aqueous cleavage of the Si-O bond of Si-OH at a bridgehead of the cage Si(OSiH2O)3SiH (a cluster model of SiO2) by acid hydrolysis with H3O⁺, associative pathway, 3 additional explicit waters, etchant concentration 1 mol/L
functional: r²SCAN-D4/SMD//B3LYP-D4
remark: this method missed its lab check; the change with temperature is unreliable; probably too high, as the hydronium must stay beside the bond
log10 of the Eyring rate per bond in s⁻¹ (80 °C, 1 mol/L of etchant): -0.7
log10 of the Eyring rate per bond in s⁻¹ (160 °C, 1 mol/L of etchant): -0.1

AlCl2I adsorbed on Al/Cu-terminated η2-CuAl(001) (axes b < c < a)
functional: rev-vdW-DF2
zero-point energy change on adsorption: 0.01 eV
net Bader charge on the adsorbate: -0.48 e
work function change on adsorption (one adsorbate per 1.23 nm²): 0.64 eV
highest harmonic wavenumber of the adsorbate: 384 cm-1

monoclinic zirconium oxide (space group P21/c), complex of fluorine replacing oxygen and titanium replacing zirconium, charge -1, spin 1, on the O site with 3 Zr at a mean 2.09 Å, about C1 symmetry, nucleus: O with 3 Zr at 2.11 to 2.22 Å and 1 Ti at 2.18 Å, 2.18 Å from the atom with the most spin
functional: PBEsol on HSE06 geometries
isotropic ¹⁷O hyperfine coupling a: 1.99 MHz
axial ¹⁷O hyperfine coupling b (A∥ = a + 2b): -1.82 MHz
quadrupole coupling eQVzz/h of ¹⁷O: 0.63 MHz
net spin on the atom (in its Voronoi cell): 0.046 electrons

a free-standing (001) film of 6 cation layers cut from antipolar orthorhombic (Pbca) ZrO2, indexed on a 10.1 × 5.3 × 5.1 Å cell, bare, doped with 2 Y for Zr and 1 O vacancy per 53 Å² cell, dopants in the middle layers
functional: PBEsol on r²SCAN+rVV10 geometries
remark: not checked against measurements; the doped film is only metastable; includes a rearrangement of a face
solution energy (taking up bixbyite Y2O3 and giving off monoclinic ZrO2): 0.260 eV per Y
magnitude of the change on doping in the vacuum-level step: 0.38 eV

reaction SiH3Cl* → SiH3* + Cl* on Si-terminated IrSi(011) (axes b < a < c) precovered with 2.5 CH2CHCH2 per nm², 1.57 nm² surface supercell
functional: optB88-vdW//rev-vdW-DF2
remark: the same calculation in rev-vdW-DF2 missed its lab check on clean surfaces' barriers; the saddle has no imaginary mode on a rigid slab; the layer rearranges into a higher form than its reference, and a lower one may exist; the saddle is mainly another motion than the bond's breaking; further bonds break past the saddle
activation barrier from the adsorbed reactant: 0.58 eV
reverse activation barrier from the separately adsorbed products: 2.04 eV
energy of the transition state relative to the gas-phase reactant: 0.17 eV

PtAl2 (platinum dialuminide) (space group Fm-3m), oxygen interstitial, metastable site, O coordinated by 3 Al, Pt host atoms relaxed off their lattice sites, 1.15 Å from nearest ideal Pt site
functional: r2SCAN
vibrational energy ħω of O in the fixed host (lowest of three modes): 33 meV
vibrational energy ħω of O in the fixed host (middle of three modes): 57 meV
vibrational energy ħω of O in the fixed host (highest of three modes): 60 meV

an extra Y atom in amorphous SiOₓ with x = 1.5, charge +3, mean over cells' lowest sites
functional: r2SCAN
remark: this method missed its lab check; the glass is a bond-switching model
distance from Y to its nearest atom: 2.28 Å

the aqueous cleavage of the Si-O bond of Si(OH)3-OH by OH⁻, 2 further explicit waters, etchant at 1 mol/L, associative path
functional: DLPNO-CCSD(T)/CBS//B3LYP-D4 plus ωB97M-V/SMD solvation
remark: this method missed its lab check
Gibbs energy barrier at 25 °C (largest rise from the reactants or any minimum reached first): 48.2 kJ/mol
log10 of the Eyring rate per bond in s⁻¹ (25 °C, 1 mol/L of etchant): 4.3

HfB2 (hafnium diboride) (space group P6/mmm), AlB2 structure, under uniaxial tensile stress along [0001]
functional: PBEsol
true tensile stress (at 15% tensile strain): 45.1 GPa
true tensile stress (at 17.5% tensile strain): 49.2 GPa
true tensile stress (at 20% tensile strain): 52.6 GPa
true tensile stress (at 22.5% tensile strain): 55.4 GPa
true tensile stress (at 25% tensile strain): 57.7 GPa
true tensile stress (at 27.5% tensile strain): 59.2 GPa

low-density a-InGaZnO4 (ρ = 5.24 g/cm³), O atom (bonded to 1 In, 1 Ga and 1 Zn; 3.42 Å from the defect) at an O vacancy with one H 2.6 Å away (charge -1; as H on metal; the missing O was bonded to 2 In and 2 Zn; the metals nearest to the vacant site are In at 1.6 Å, In at 2.0 Å, Zn at 2.2 Å, Zn at 2.3 Å and Ga at 3.4 Å)
functional: r2SCAN
remark: such values missed their lab check; a learned potential made the glass; metals trap two of the electrons, and in HSE06 such forms are almost never as stable as charge +1
quadrupole coupling C_Q of ¹⁷O: -3.53 MHz
field-gradient asymmetry η: 0.79

gaseous ZrCl4(PH3), name: tetrachloro(phosphine)zirconium
functional: binary-encounter-Bethe (BEB) theory on G0W0 levels//ωB97X-D3(BJ)
remark: not checked against measurements
electron-impact ionization rate coefficient (Maxwellian electrons, kT = 2 eV): 4.4e-16 m³/s
electron-impact ionization rate coefficient (Maxwellian electrons, kT = 3 eV): 4.3e-15 m³/s
electron-impact ionization rate coefficient (Maxwellian electrons, kT = 5 eV): 3.1e-14 m³/s
electron-impact ionization rate coefficient (Maxwellian electrons, kT = 10 eV): 1.7e-13 m³/s

splitting of surface-bound SiH3CH3 into adsorbed SiH2CH3 and one hydrogen adatom on the silicon-terminated (110) face of Mo3Si precovered with 11.1 carbon atoms per square nanometer, 1.35 nm² surface supercell
functional: harmonic transition-state theory on RPBE//rev-vdW-DF2
remark: the surface itself rearranges; the layer rearranges into a lower form than its reference; the layer has a lower arrangement that the search missed; counts from the reactant's rearranged layer; may include a further rebuilding of the surface
log10 of the backward rate constant in s⁻¹ (300 °C, per site at unit coverages): 1.0

rutile stannic oxide, magnesium replacing tin, overall spin moment 2 μB when the defect charge is 0, 1 μB when it is -1
functional: HSE06
mass-weighted displacement ΔQ between the charge states (0/-1): 3.07 amu^½ Å
largest displacement of an atom between the charge states (0/-1): 0.17 Å

BN (space group F-43m), Zn on B's site, charge 0, spin 1/2, about C3v symmetry, nucleus: B with 4 N at 1.56 to 1.57 Å, 2.78 Å from the atom with the most spin, mean of 3 alike
functional: r²SCAN on HSE06 geometries
quadrupole coupling eQVzz/h of ¹¹B: -0.10 MHz
net spin on the atom (in its Voronoi cell): -0.003 electrons

N DB with three Ga back bonds near the Al2O3/(0001) GaN interface, 1.0 Å into the GaN from interface 2, the N face, (000-1), of GaN against Al2O3, total charge 0, reaction: N-H + H′2 → N-H′ + HH′
functional: r²SCAN+rVV10
remark: one path at one site in one model; not checked against measurements
energy of the initial state relative to the neutral passivated site alone and H2 in the gas: 0.65 eV
energy of the transition state relative to the neutral passivated site alone and H2 in the gas: 3.73 eV
energy of the final state relative to the neutral passivated site alone and H2 in the gas: 0.65 eV

one carbon atom introduced into the amorphous Al60Ti40 structure, in one cell, at the most stable site, with nearby atoms Ti 2.03, Ti 2.04, Al 2.07, Ti 2.12, Ti 2.18, Ti 2.18 Å away, without zero-point energy
functional: r2SCAN
remark: not checked against measurements; a learned potential made the glass
solution energy at the most stable site (per atom, from diamond): -1.21 eV

polar orthorhombic hafnium dioxide (space group Pca21), complex of lanthanum replacing hafnium and a hydrogen interstitial, charge +1, spin 1/2, about C1 symmetry, nucleus: La with 8 O at 2.25 to 2.91 Å and 1 H at 2.87 Å, part of the defect, 2.3 Å from the atom with the most spin
functional: r²SCAN on HSE06 geometries
remark: a lower, rearranged state exists; the electron may be partly the host's own
net spin on the atom (in its Voronoi cell): 0.035 electrons

Ti2N (dititanium nitride) (space group P42/mnm), argon interstitial, in a 1 bar argon atmosphere, barring compound formation
functional: RPBE on rescaled r²SCAN geometries
remark: not checked against measurements
log10 of the solubility in Ar atoms per host atom (100 °C): -121.6
log10 of the solubility in Ar atoms per host atom (400 °C): -70.4
log10 of the solubility in Ar atoms per host atom (800 °C): -46.7

an As vacancy near the interface of Al2O3 on As-terminated In0.5Ga0.5As(001), 3.8 Å into the In0.5Ga0.5As from interface 1, the upper As-terminated (001) face of In0.5Ga0.5As against Al2O3, at a site bonded to 2 Ga + 2 In, Fermi level at the VBM of In0.5Ga0.5As, against grey As
functional: HSE06
remark: one site in one model; includes a wider rearrangement of the stack; not converged with the cell's size; not checked against measurements
formation energy (charge -1): 3.09 eV
formation energy (charge -2): 3.88 eV

substitutional B on the Nb site in amorphous NbN, unweighted average over sites
functional: PBEsol on r²SCAN geometries
remark: not checked against measurements; a learned potential made the glass; some hops differ from the host atom's; only 2 sites gave a value; sites were chosen for an easy hop of the host's atom
binding energy to a neighbouring Nb vacancy (positive if they attract): 0.11 eV
activation energy of the vacancy hop relative to Nb's own (barrier difference less binding): -1.04 eV

AbbA-BccB-AbbA-BccB-AbbA-stacked 5-layer GaSe, atomic planes listed from the bottom, A/B/C for anions and a/b/c for cations
functional: rev-vdW-DF2
remark: not checked against measurements; sensitive to the choice of valence shells
interlayer binding energy (per interface): 15.65 meV/Å²

amorphous In2O3, O atom (of a hydroxyl; neighbours In at 2.16 Å (which has 6 O), In at 2.19 Å (5 O), In at 2.63 Å (6 O); H at 0.978 Å; 0.98 Å from the defect) at two interstitial H from a split H2 (charge 0; as one H on metal and a hydroxyl; the metals nearest to either H are In at 1.9 Å, In at 2.1 Å, In at 2.6 Å, In at 2.6 Å and In at 3.1 Å)
functional: HSE06 ΔSCF on r²SCAN geometries
remark: a learned potential made the glass; includes a lasting rearrangement of the glass
core-level O 1s binding-energy shift (relative to its element's mean in the defect-free film): 1.35 eV

ordered ZnSe0.25S0.75 (space group P-43m), chlorine interstitial, ordered alloy
functional: DD-RSH-CAM
remark: a lower state may be missing; a further charge may be stable; this method missed its lab check
lowest stable charge: -1 e

amorphous In-Ga-Zn oxide (In:Ga:Zn = 3:2:1), O atom (bonded to 3 In and 1 Ga; 3.94 Å from the defect) at interstitial H (charge -1; as a hydroxyl; nearest metals Ga at 2.4 Å, In at 2.8 Å, Zn at 2.9 Å, Zn at 3.0 Å and Ga at 3.6 Å)
functional: HSE06 on r²SCAN geometries
remark: such values missed their lab check; a learned potential made the glass; it may ionize in a larger cell; metals trap two of the electrons, and in HSE06 such forms are almost never as stable as charge +1; includes a lasting rearrangement of the glass
quadrupole coupling C_Q of ¹⁷O: -2.27 MHz